Calculated properties

Formula, System, Theory, Remark, Result
the reaction Mo(C6H6)* → Mo* + C6H6* on Mo(110) precovered with 10.7 O per nm², 1.12 nm² cell, harmonic transition-state theory on optB88-vdW//rev-vdW-DF2, "the same calculation in rev-vdW-DF2 missed its lab check on clean surfaces' barriers; the layer rearranges into a higher form than its reference, and a lower one may exist; the layer has a lower arrangement that the search missed; only an estimate, as no saddle converged", "log10 of the backward rate constant in s⁻¹ (300 °C, per site at unit coverages) 5.0"
cleavage of adsorbed SiClI3 into adsorbed SiI3 and one Cl adatom on the Si-terminated (021) face of TiSi2 in the C49 structure (lattice constants ordered a < c < b), -, harmonic transition-state theory on r2SCAN+rVV10//rev-vdW-DF2, "the same calculation in rev-vdW-DF2 missed its lab check on barriers; the surface itself rearranges; an adsorbate has partly split; the path may rise further; only an estimate, as no saddle converged; further bonds break past the saddle", "log10 of the backward rate constant in s⁻¹ (300 °C, per site at unit coverages) -2.8"
H abstraction from CH3CH2OH* to give CH2CH2OH* and H* on Ru(0001) bearing 1.3 PhEt per nm², "1.59 nm² cell, PhEt: ethylbenzene", harmonic transition-state theory on RPBE//rev-vdW-DF2, -, "log10 of the backward rate constant in s⁻¹ (300 °C, per site at unit coverages) 4.0"
the reaction CH3CH2CH2CH3* → CH3CH2CH2CH2* + H* on Mo/Si-terminated tetragonal MoSi2(110), -, harmonic transition-state theory on RPBE//rev-vdW-DF2, -, "log10 of the backward rate constant in s⁻¹ (300 °C, per site at unit coverages) 6.9; log10 of the reaction probability per collision from the gas (300 °C) -15.8"